Calculated properties

## zero-bias junction of FE Hf0.5Zr0.5O2(001) (Pca2_1) with O-terminated IrO2(100) on both sides, 8 cation planes thick, ordered alloy, rutile IrO2 strained to fit the film, abrupt single-domain model, polarization counted from cubic fluorite, with 1/2 O added for each outermost cation at its top interface, polarized toward the top interface, at the interface that the polarization points toward
r2SCAN+rVV10 results
remark: not checked against measurements; an electrode reconstructed; the film reconstructed here
areal density of Zr(film)–O(electrode) contacts: 3.8 per nm²
shortest Zr(film)–O(electrode) distance: 2.22 Å
average Zr(film)–O(electrode) contact distance: 2.41 Å
areal density of Hf(film)–Ir(electrode) contacts: 6.3 per nm²
shortest Hf(film)–Ir(electrode) distance: 2.89 Å
average Hf(film)–Ir(electrode) contact distance: 3.39 Å